amorphous InGaZnO4 (cooled at 3 K/ps), Ga atom (bonded to 5 O; 2.07 Å from the defect) at an O vacancy holding two H (charge 0; as two H on metals; the missing O was bonded to 3 Ga; nearest metals Ga at 1.6 Å, Ga at 2.1 Å, Ga at 2.8 Å, Ga at 2.9 Å and Zn at 3.3 Å) by r2SCAN (remark: not checked against measurements; a learned potential made the glass; includes a lasting rearrangement of the glass; with the core hole its sign may differ) -> ΔE$_B$(Ga 1s, initial state) with respect to the pristine-film Ga average 0.24 eV, initial-state Ga 1s core-level binding energy shift relative to the same atom in the defect-free structure 0.16 eV
amorphous InGaO_x (In/Ga = 1/1), Ga atom (bonded to 4 O; 3.98 Å from the defect) at interstitial H (charge -1; as H on metal; nearest metals Ga at 1.6 Å, In at 1.9 Å, Ga at 2.7 Å, In at 2.9 Å and Ga at 3.0 Å) by r2SCAN (remark: not checked against measurements; a learned potential made the glass; usually not the lowest form at this charge; without the cell's charged background, about 0.2 eV higher per unit of positive charge; with the core hole its sign may differ) -> ΔE$_B$(Ga 1s, initial state) with respect to the pristine-film Ga average -0.01 eV, initial-state Ga 1s core-level binding energy shift relative to the same atom in the defect-free structure -0.08 eV
amorphous In-Ga-Zn oxide (In:Ga:Zn = 2:2:1), Ga atom (bonded to 4 O; 3.03 Å from the defect) at interstitial H (charge -1; as a hydroxyl; nearest metals In at 2.6 Å, In at 2.8 Å, In at 2.9 Å, Ga at 3.0 Å and In at 3.1 Å) by r2SCAN (remark: not checked against measurements; a learned potential made the glass; the structure isn't a minimum in HSE06; metals trap two of the electrons, and in HSE06 such forms are almost never as stable as charge +1; includes a lasting rearrangement of the glass; without the cell's charged background, about 0.2 eV higher per unit of positive charge; with the core hole its sign may differ) -> ΔE$_B$(Ga 1s, initial state) with respect to the pristine-film Ga average -0.24 eV, initial-state Ga 1s core-level binding energy shift relative to the same atom in the defect-free structure -0.33 eV
amorphous mixed oxide of indium, gallium and zinc in the atomic proportions 4:1:1, Ga atom (bonded to 4 O; to 5 O without the defect; 3.01 Å from the defect) at interstitial H (charge -1; as H on metal; nearest metals In at 1.8 Å, In at 2.1 Å, Zn at 2.2 Å, Zn at 2.8 Å and Ga at 3.0 Å) by r2SCAN (remark: not checked against measurements; a learned potential made the glass; the structure isn't a minimum in HSE06; usually not the lowest form at this charge; without the cell's charged background, about 0.2 eV higher per unit of positive charge; with the core hole its sign may differ) -> ΔE$_B$(Ga 1s, initial state) with respect to the pristine-film Ga average 0.33 eV, initial-state Ga 1s core-level binding energy shift relative to the same atom in the defect-free structure 0.08 eV
amorphous mixed oxide of indium, gallium and zinc in the atomic proportions 1:3:2, Ga atom (bonded to 4 O; 3.97 Å from the defect) at interstitial H (charge -1; as H on metal; nearest metals Zn at 1.6 Å, Ga at 2.2 Å, Zn at 2.7 Å, Ga at 2.9 Å and In at 3.0 Å) by r2SCAN (remark: not checked against measurements; a learned potential made the glass; usually not the lowest form at this charge; without the cell's charged background, about 0.2 eV higher per unit of positive charge; with the core hole its sign may differ) -> ΔE$_B$(Ga 1s, initial state) with respect to the pristine-film Ga average 0.04 eV, initial-state Ga 1s core-level binding energy shift relative to the same atom in the defect-free structure 0.06 eV
amorphous GaZnO_x (Ga/Zn = 1/2), Ga atom (bonded to 4 O; 3.77 Å from the defect) at an O vacancy (charge +2; the missing O was bonded to 1 Ga and 3 Zn; nearest metals Ga at 2.1 Å, Zn at 2.2 Å, Zn at 2.4 Å, Zn at 3.1 Å and Zn at 3.1 Å) by r2SCAN (remark: not checked against measurements; a learned potential made the glass; without the cell's charged background, about 0.2 eV higher per unit of positive charge; with the core hole its sign may differ) -> ΔE$_B$(Ga 1s, initial state) with respect to the pristine-film Ga average 0.58 eV, initial-state Ga 1s core-level binding energy shift relative to the same atom in the defect-free structure 0.18 eV
amorphous GaZnO_x (Ga/Zn = 5/1), Ga atom (neighbours O at 1.83, 1.86 and 1.88 Å; H at 1.57 Å; nearest metal Zn at 2.96 Å; 1.57 Å from the defect) at an O vacancy holding two H (charge +2; as one H on metal and a hydroxyl; the missing O was bonded to 2 Ga and 2 Zn; nearest metals Ga at 1.8 Å, Zn at 2.2 Å, Ga at 2.3 Å, Zn at 2.5 Å and Ga at 3.2 Å) by r2SCAN (remark: not checked against measurements; a learned potential made the glass; without the cell's charged background, about 0.2 eV higher per unit of positive charge; with the core hole its sign may differ) -> ΔE$_B$(Ga 1s, initial state) with respect to the pristine-film Ga average 0.19 eV, initial-state Ga 1s core-level binding energy shift relative to the same atom in the defect-free structure 0.00 eV
amorphous Ga-Zn oxide (Ga:Zn = 1:1), Ga atom (bonded to 4 O; 3.96 Å from the defect) at an O vacancy (charge +2; the missing O was bonded to 2 Ga and 2 Zn; nearest metals Ga at 1.8 Å, Ga at 2.4 Å, Zn at 2.5 Å, Zn at 2.8 Å and Zn at 2.8 Å) by r2SCAN (remark: not checked against measurements; a learned potential made the glass; includes a lasting rearrangement of the glass; without the cell's charged background, about 0.2 eV higher per unit of positive charge; with the core hole its sign may differ) -> ΔE$_B$(Ga 1s, initial state) with respect to the pristine-film Ga average -0.19 eV, initial-state Ga 1s core-level binding energy shift relative to the same atom in the defect-free structure 0.13 eV
amorphous mixed oxide of indium, gallium and zinc in the atomic proportions 1:2:1, Ga atom (bonded to 5 O; 2.51 Å from the defect) at interstitial H (charge -1; as a hydroxyl; nearest metals Ga at 2.5 Å, Ga at 2.6 Å, Zn at 2.6 Å, In at 2.8 Å and Ga at 2.8 Å) by r2SCAN (remark: not checked against measurements; a learned potential made the glass; it may ionize in a larger cell; metals trap two of the electrons, and in HSE06 such forms are almost never as stable as charge +1; without the cell's charged background, about 0.2 eV higher per unit of positive charge; with the core hole its sign may differ) -> ΔE$_B$(Ga 1s, initial state) with respect to the pristine-film Ga average -0.01 eV, initial-state Ga 1s core-level binding energy shift relative to the same atom in the defect-free structure 0.07 eV
Ga$_2$O$_3$ in the amorphous phase, Ga atom (bonded to 4 O; 3.27 Å from the defect) at an O vacancy (charge 0; the missing O was bonded to 3 Ga; nearest metals Ga at 1.3 Å, Ga at 1.7 Å, Ga at 3.0 Å, Ga at 3.2 Å and Ga at 3.3 Å) by r2SCAN (remark: not checked against measurements; a learned potential made the glass; includes a lasting rearrangement of the glass; with the core hole its sign may differ) -> ΔE$_B$(Ga 1s, initial state) with respect to the pristine-film Ga average 0.06 eV, initial-state Ga 1s core-level binding energy shift relative to the same atom in the defect-free structure 0.04 eV
amorphous In-Ga-Zn oxide (In:Ga:Zn = 2:3:1), Ga atom (neighbours O at 1.92, 1.97, 2.00, 2.00 and 2.05 Å; H at 1.78 Å; nearest metal In at 3.01 Å; 1.78 Å from the defect) at interstitial H (charge -1; as H on metal; nearest metals Ga at 1.8 Å, In at 2.0 Å, Ga at 2.8 Å, Ga at 3.0 Å and Ga at 3.2 Å) by r2SCAN (remark: not checked against measurements; a learned potential made the glass; usually not the lowest form at this charge; without the cell's charged background, about 0.2 eV higher per unit of positive charge; with the core hole its sign may differ) -> ΔE$_B$(Ga 1s, initial state) with respect to the pristine-film Ga average -0.16 eV, initial-state Ga 1s core-level binding energy shift relative to the same atom in the defect-free structure -0.33 eV
amorphous InGaO_x (In/Ga = 1/2), Ga atom (neighbours O at 1.84, 1.93, 1.94, 1.97 and 1.99 Å; nearest metal Ga at 3.02 Å; 2.48 Å from the defect) at interstitial H (charge +1; as a hydroxyl; nearest metals Ga at 2.5 Å, Ga at 2.5 Å, Ga at 2.7 Å, Ga at 3.3 Å and Ga at 3.5 Å) by r2SCAN (remark: not checked against measurements; a learned potential made the glass; without the cell's charged background, about 0.2 eV higher per unit of positive charge; with the core hole its sign may differ) -> ΔE$_B$(Ga 1s, initial state) with respect to the pristine-film Ga average 0.15 eV, initial-state Ga 1s core-level binding energy shift relative to the same atom in the defect-free structure 0.45 eV
amorphous mixed oxide of indium, gallium and zinc in the atomic proportions 4:2:3, Ga atom (neighbours O at 1.82, 1.87 and 1.89 Å; H at 1.58 Å; nearest metal Zn at 3.20 Å; 1.58 Å from the defect) at an O vacancy holding one H (charge -1; as H on metal; the missing O was bonded to 1 In, 1 Ga and 2 Zn; nearest metals In at 1.4 Å, In at 2.1 Å, In at 2.1 Å, Zn at 3.0 Å and Ga at 3.4 Å) by r2SCAN (remark: not checked against measurements; a learned potential made the glass; metals trap two of the electrons, and in HSE06 such forms are almost never as stable as charge +1; without the cell's charged background, about 0.2 eV higher per unit of positive charge; with the core hole its sign may differ) -> ΔE$_B$(Ga 1s, initial state) with respect to the pristine-film Ga average 0.46 eV, initial-state Ga 1s core-level binding energy shift relative to the same atom in the defect-free structure -0.07 eV
amorphous mixed oxide of indium, gallium and zinc in the atomic proportions 10:1:1, Ga atom (bonded to 5 O; 3.99 Å from the defect) at an O vacancy holding one H (charge -1; as H on metal; the missing O was bonded to 3 In and 1 Zn; nearest metals In at 1.7 Å, In at 2.0 Å, In at 2.3 Å, In at 3.5 Å and In at 3.9 Å) by r2SCAN (remark: not checked against measurements; a learned potential made the glass; it may ionize in a larger cell; metals trap two of the electrons, and in HSE06 such forms are almost never as stable as charge +1; without the cell's charged background, about 0.2 eV higher per unit of positive charge; with the core hole its sign may differ) -> ΔE$_B$(Ga 1s, initial state) with respect to the pristine-film Ga average 0.30 eV, initial-state Ga 1s core-level binding energy shift relative to the same atom in the defect-free structure 0.06 eV
amorphous In-Ga oxide (In:Ga = 2:1), Ga atom (bonded to 5 O; 2.55 Å from the defect) at interstitial H (charge +1; as a hydroxyl; nearest metals Ga at 2.4 Å, In at 2.4 Å, Ga at 2.6 Å, Ga at 2.6 Å and In at 2.8 Å) by r2SCAN (remark: not checked against measurements; a learned potential made the glass; includes a lasting rearrangement of the glass; without the cell's charged background, about 0.2 eV higher per unit of positive charge; with the core hole its sign may differ) -> ΔE$_B$(Ga 1s, initial state) with respect to the pristine-film Ga average 0.05 eV, initial-state Ga 1s core-level binding energy shift relative to the same atom in the defect-free structure 0.13 eV